| Crystal | Space group | System | Functional | Remark | Result |
|---|---|---|---|---|---|
| clean (100)-oriented TiN surface | - | inhibitor layer of hexanethiol (bound by HexSH → C6H13S* + ½ H2), 1.78 nm² supercell, coverage of 0.6 molecules/nm² | r²SCAN+rVV10 | - | workfunction 2.95 eV |
| an adlayer of NH2 on Al/Sc-terminated Al3Sc(111) | - | 1.16 nm² cell | rev-vdW-DF2 | the surface itself rearranges; at best metastable in rev-vdW-DF2 | WF at 13.8 per nm² 2.25 eV; average Bader charge per adsorbate at a coverage of 13.8 nm⁻² -0.85 e |
| Re single atom + V_S(top) in free-standing 1H-TaS$_2$ monolayer | - | as adsorbed, incident from above, supercell with 47 atoms in the sheet | rev-vdW-DF2 | - | vacuum level on the atom's side minus Fermi level 5.78 eV |
| tetragonal NbAs | I4$_1$md | unsupported (100) film with a thickness of 0.69 nm, made, 4 monolayers | PBEsol on rescaled r²SCAN geometries | this method missed its lab check on elements' work functions | Φ 4.60 eV |
| cubic CoSi$_2$ | Fm-3m | unsupported Ø 1.64 nm nanowire with [100] axial orientation, made, modeled as a periodic Co$_{30}$Si$_{60}$ cell of 90 atoms | r2SCAN | this method missed its lab check on elements' work functions; partly reconstructed from the ideal cut | Φ 4.65 eV |
| initially unpassivated molybdenum (110) surface with fluorine adsorbed to an areal density of 7.2 atoms/nm² | - | surface area of 0.84 nm² per cell | r²SCAN+rVV10 | this method missed its lab check on level shifts | electron work function 4.90 eV; shift in work function (ΔΦ) caused by the surface modification 0.24 eV |
| RuAl | Pm-3m | free-standing 1.12 nm thick (111) film, 13 atomic layers, both faces Al-terminated, with 6.5 H atoms/nm² adsorbed in an ordered layer on the top face | PBEsol on rescaled r²SCAN geometries | this method missed its lab check on elements' work functions | work function Φ averaged over both faces 4.57 eV |
| atomic Cl adlayer on the Mo/Si-terminated (110) surface of tetragonal MoSi$_2$ | - | in-plane cell area 1.25 nm² | rev-vdW-DF2 | the surface itself rearranges | WF at 12.0 per nm² 5.67 eV; average Bader charge per adsorbate at a coverage of 12.0 nm⁻² -0.57 e |
| cubic Cu | Fm-3m | unsupported Ø 1.57 nm nanowire with [110] axial orientation, made, 43 atoms per period | PBEsol on rescaled r²SCAN geometries | this method missed its lab check on elements' work functions | Φ 4.67 eV |
| cubic NiAl | Pm-3m | unsupported (100) film with a thickness of 1.29 nm, made, ordered array of 6.1 chlorine adatoms per nm² on the upper face of 9 atomic layers ending in aluminum on both sides | r2SCAN | this method missed its lab check on elements' work functions | work function Φ averaged over both faces 4.19 eV |
| adlayer of dmpd on Ru(10-11) | - | 0.93 nm² cell, dmpd: 2,4-dimethylpentadienyl | rev-vdW-DF2 | - | WF at 1.1 per nm² 4.03 eV; average Bader charge per adsorbate at a coverage of 1.1 nm⁻² -0.64 e; WF at 2.2 per nm² 3.48 eV; average Bader charge per adsorbate at a coverage of 2.2 nm⁻² -0.70 e |
| CH adlayer on Si-terminated NbSi$_2$(10-12) | - | in-plane cell area 1.53 nm² | rev-vdW-DF2 | the surface itself rearranges | WF at 7.8 per nm² 4.18 eV; average Bader charge per adsorbate at a coverage of 7.8 nm⁻² -1.65 e; WF at 9.8 per nm² 4.18 eV; average Bader charge per adsorbate at a coverage of 9.8 nm⁻² -1.63 e; WF at 10.4 per nm² 4.08 eV; average Bader charge per adsorbate at a coverage of 10.4 nm⁻² -1.66 e |
| cubic Nb | Im-3m | unsupported Ø 0.79 nm nanowire with [100] axial orientation, made, 9 atoms per period | PBEsol on rescaled r²SCAN geometries | this method missed its lab check on elements' work functions | Φ 3.96 eV |
| C$_2$H$_5$(ads) on RhAl(110), mixed Al–Rh termination | - | in-plane cell area 1.01 nm² | rev-vdW-DF2 | - | WF at 1.0 per nm² 4.83 eV; average Bader charge per adsorbate at a coverage of 1.0 nm⁻² -0.20 e; WF at 3.0 per nm² 4.62 eV; average Bader charge per adsorbate at a coverage of 3.0 nm⁻² -0.21 e; WF at 4.0 per nm² 4.43 eV; average Bader charge per adsorbate at a coverage of 4.0 nm⁻² -0.21 e |
| an adlayer of CH3 on Al/Co-terminated CoAl(110) | - | 0.91 nm² cell | rev-vdW-DF2 | - | WF at 9.9 per nm² 3.97 eV; average Bader charge per adsorbate at a coverage of 9.9 nm⁻² -0.49 e; WF at 11.0 per nm² 4.17 eV; average Bader charge per adsorbate at a coverage of 11.0 nm⁻² -0.43 e |
| copper film strained to the in-plane lattice constant of bare TiC(100) | - | 3 ML | r²SCAN+rVV10 | - | electron work function 4.47 eV; shortest adlayer–C(substrate) interatomic distance, first adlayer 1.93 Å; net atomic charge from Bader analysis, per first-layer atom 0.06 e; magnitude of the Hirshfeld spin moment per top-layer atom 0.00 Bohr magnetons; d-band center (ε$_d$) of the topmost layer relative to E$_F$ -2.31 eV |
| cubic Pt | Fm-3m | unsupported (111) film with a thickness of 0.23 nm, made, 1-atomic-layer slab | PBEsol | this method missed its lab check on elements' work functions | Φ 6.79 eV |
| layer of Br atoms adsorbed on Sc/Si-terminated ScSi(010) (lattice constants c < a < b) | - | in-plane cell area 1.16 nm² | rev-vdW-DF2 | the surface itself rearranges; at best metastable in rev-vdW-DF2; the program warned about an electronic state | WF at 10.3 per nm² 5.55 eV; average Bader charge per adsorbate at a coverage of 10.3 nm⁻² -0.55 e |
| gold film strained to the in-plane lattice constant of bare MgO(100) | - | 2 ML | r²SCAN+rVV10 | - | electron work function 5.19 eV; shortest adlayer–O(substrate) interatomic distance, first adlayer 2.60 Å; net atomic charge from Bader analysis, per first-layer atom -0.08 e; magnitude of the Hirshfeld spin moment per top-layer atom 0.00 Bohr magnetons; d-band center (ε$_d$) of the topmost layer relative to E$_F$ -3.47 eV |
| an adlayer of IrCp on Ir(111) | - | 1.61 nm² cell | rev-vdW-DF2 | - | WF at 2.5 per nm² 3.90 eV; average Bader charge per adsorbate at a coverage of 2.5 nm⁻² 0.15 e; WF at 3.1 per nm² 3.53 eV; average Bader charge per adsorbate at a coverage of 3.1 nm⁻² 0.12 e; WF at 3.7 per nm² 3.32 eV; average Bader charge per adsorbate at a coverage of 3.7 nm⁻² 0.10 e |
| pseudomorphic Ta on bare cubic TaN(100) | - | 3 monolayers | r²SCAN+rVV10 | includes a change of the substrate itself; a soft, vacancy-free slab, unlike the real crystal; the slab's layers can slide, which moves energies by 0.2 eV | electron work function 4.26 eV; shortest adlayer–N(substrate) interatomic distance, first adlayer 2.25 Å; net atomic charge from Bader analysis, per first-layer atom 0.33 e; magnitude of the Hirshfeld spin moment per top-layer atom 0.00 Bohr magnetons; d-band center (ε$_d$) of the topmost layer relative to E$_F$ 0.77 eV |
| one Sn atom on free-standing graphene with a six-atom hole (one ring) whose 6 rim atoms each carry one F | - | where it lands, in a periodic sheet of 72 atoms | r²SCAN+rVV10 | - | vacuum level on the atom's side minus Fermi level 3.89 eV |
| initially bare cubic TaN(100), after replacing 2.6 N per nm² by 3 Cl each | - | surface area of 0.77 nm² per cell | rev-vdW-DF2//r²SCAN+rVV10 | r2SCAN+rVV10's magnetism here may be an artefact; the starting surface has a lower form | electron work function 5.67 eV; shift in work function (ΔΦ) caused by the surface modification 2.15 eV |
| tetragonal WSi$_2$ | I4/mmm | unsupported Ø 0.46 nm nanowire with [100] axial orientation, made, modeled as a periodic W$_2$Si$_2$ cell of 4 atoms | RPBE on rescaled r²SCAN geometries | this method missed its lab check on elements' work functions; the relaxation wasn't fully converged | Φ 4.07 eV |
| cubic Rh | Fm-3m | unsupported (110) film with a thickness of 0.67 nm, made, slab of 5 atomic layers, ordered Cl adlayer (9.8 atoms/nm²) on the top surface | r2SCAN | this method missed its lab check on elements' work functions; magnetic here, unlike the bulk, perhaps spuriously | work function Φ averaged over both faces 5.05 eV |
| cubic CoSi | P2$_1$3 | unsupported (100) film with a thickness of 1.1 nm, made, 20 layers of atoms, each face ending in cobalt and silicon, cut 1.32 Å above the Co/Si layer beneath | PBEsol on rescaled r²SCAN geometries | this method missed its lab check on elements' work functions | Φ 4.77 eV |
| CuAl2 | I4/mcm | free-standing 0.57 nm thick (110) film, 5 atomic layers, both faces Al-terminated and cut 1.35 Å above the next Al layer, with 4.9 O atoms/nm² adsorbed in an ordered layer on the top face | RPBE on rescaled r²SCAN geometries | this method missed its lab check on elements' work functions | work function Φ averaged over both faces 4.84 eV |
| an adlayer of atomic I on Ni-terminated δ-Ni2Si(100) (axes b < a < c) | - | 1.05 nm² cell | rev-vdW-DF2 | - | WF at 3.8 per nm² 5.10 eV; average Bader charge per adsorbate at a coverage of 3.8 nm⁻² -0.22 e; WF at 4.8 per nm² 5.03 eV; average Bader charge per adsorbate at a coverage of 4.8 nm⁻² -0.22 e; WF at 5.7 per nm² 5.16 eV; average Bader charge per adsorbate at a coverage of 5.7 nm⁻² -0.22 e |
| an adlayer of Cp on Si-terminated TaSi2(10-12) | - | 1.53 nm² cell | rev-vdW-DF2 | - | WF at 0.7 per nm² 4.48 eV; average Bader charge per adsorbate at a coverage of 0.7 nm⁻² -0.66 e; WF at 1.3 per nm² 4.13 eV; average Bader charge per adsorbate at a coverage of 1.3 nm⁻² -0.68 e; WF at 2.0 per nm² 4.08 eV; average Bader charge per adsorbate at a coverage of 2.0 nm⁻² -0.66 e |
| overlayer of NH$_2$ species on the NiSi(010) slab terminated by both Ni and Si atoms (bulk axes b < a < c) | - | in-plane cell area 1.16 nm² | rev-vdW-DF2 | the surface itself rearranges | WF at 12.1 per nm² 2.58 eV; average Bader charge per adsorbate at a coverage of 12.1 nm⁻² -0.73 e |
| cubic Ag | Fm-3m | unsupported Ø 0.46 nm nanowire with [100] axial orientation, made, 4 atoms per period | r2SCAN | this method missed its lab check on elements' work functions | Φ 4.22 eV |